Computed values

r²SCAN+rVV10 predicts that the (257̄0) surface of rhombohedral trithiazyl trifluoride (N₃S₃F₃) in R3̄ has a surface formation energy of 0.15 J m-2. r²SCAN gives the (112̄0) surface of hexagonal Mg16 Sr3 in P6₃/mmc a surface formation energy of 0.71 J m-2.